Q: What does LDA give for B1 Cu1 Si1 (space group P63/mmc, No. 194)?
A: The near-Fermi-level density of states (DOS, window half-width ≈ 0.2 eV) is 0.158 states/eV per atom.

Task: estimate the GFN1-xTB (tight binding) result for C1 Si7 (space group Amm2, No. 38) ((001) plane strained biaxially by -2.4%).
Answer: near-Fermi-level density of states (DOS, window half-width ≈ 0.2 eV) 0.138 states/eV per atom, energy relative to the unstrained structure 10.09 meV per atom and mean biaxial stress (tension positive) -3.614 GPa

Q: What does PBEsol give for Cu3Au-type PaIr3 (biaxially strained by +2.4% in the (001) plane, cell otherwise fixed)?
A: The near-Fermi-level density of states (DOS, window half-width ≈ 0.2 eV) is 0.504 states/eV per atom, the Fermi velocity averaged over the Fermi surface is 5.931 10⁵ m/s, the energy relative to the unstrained structure is 35.77 meV per atom and the mean biaxial stress (tension positive) is 13.66 GPa.

Q: What does PBE give for C2 In1 Sc6 Sn1 (space group Fm-3m, No. 225) (under uniaxial strain of +1% in the [110] direction)?
A: The near-Fermi-level density of states (DOS, window half-width ≈ 0.2 eV) is 0.360 states/eV per atom, the energy relative to the unstrained structure is 1.022 meV per atom and the axial stress under uniaxial loading (tensile positive) is 1.875 GPa.